Computed values

1. SiO₂ on (001) silicon (model 2), Si dangling bond (backed by three Si, a centre of the Pb family) near the interface, 1.2 Å into the Si from interface 2, total charge 0, reaction: Si-H + NH3 → Si-NH2 + H2: r2SCAN+rVV10 (remark: one path at one site in one model; the bonds that change differ from those named; the products have a lower arrangement; not checked against measurements) energy of the final state with respect to the neutral passivated site alone and a free NH₃ molecule 1.13 eV